First-principles data

Si(111), with one H on each top Si atom, etch step (*Si)GeHF2 + H2O(g) → *SiH + GeHF2(OH)(g) (H2O breaking the last Ge-Si back bond), 1.15 nm² cell; transition-state theory on ωB97M-V//r2SCAN+rVV10 (remark: r2SCAN+rVV10 missed its lab check on barriers); log10 of the rate per vacant site in s⁻¹ for barrier crossing from the gas phase, 1 Torr and 25 °C: -27.6; log10 of the rate per vacant site in s⁻¹ for barrier crossing from the gas phase, 1 Torr and 250 °C: -14.7; log10 of the rate per vacant site in s⁻¹ for barrier crossing from the gas phase, 1 Torr and 600 °C: -7.7; log10 of the first-order rate constant in s⁻¹ for reaction of the adsorbed reactant at 25 °C: -21.5; log10 of the first-order rate constant in s⁻¹ for reaction of the adsorbed reactant at 250 °C: -7.0